First-principles data

a free-standing (111) film of 3 cation layers cut from polar orthorhombic (Pca21) HfO2 (polar axis c, with 4 × (O replaced by 2 F) on each face per 45 Å² cell, faces named by its polarization as cut) was studied in HSE06 on r2SCAN+rVV10 geometries (remark: not checked against measurements), where its bulk energy of the parent phase with respect to monoclinic P21/c bulk equals 72.4 meV per cation. a free-standing (111) film of 5 cation layers cut from polar orthorhombic (Pca21) Hf0.5Zr0.5O2 (polar axis c, Hf and Zr in alternate planes, 1×2 cell, with 1 × (F⁻ added on the positive face and O replaced by F on the negative face) per 91 Å² cell) was studied in one-shot HSE06 on r2SCAN+rVV10 orbitals and geometries (remark: not checked against measurements), where its bulk energy of the parent phase with respect to monoclinic P21/c bulk equals 66.1 meV per cation and its change in ionization potential relative to the bare film (from the bulk VBM, averaged over both surfaces) equals 0.15 eV. a free-standing (011) film of 8 cation layers cut from polar orthorhombic (Pca21) ZrO2 (polar axis c, with 3 × (O added as a peroxide) on each face per 38 Å² cell) was studied in one-shot HSE06 on r2SCAN+rVV10 orbitals and geometries (remark: not checked against measurements), where its bulk energy of the parent phase with respect to monoclinic P21/c bulk equals 62.4 meV per cation.